Compound & System & Method & Remark & Shift of the vacuum level by the adsorbate (relative to the adsorbate-free surface) [eV] \\
\hline
amorphous SiO2 with 4.1 Si-CH3 per nm² & intact adsorbed HfCp(NMe2)3, coverage 0.69 per nm² & r²SCAN on r²SCAN+rVV10 geometries & one small patch, and a learned potential made the glass & 0.10 \\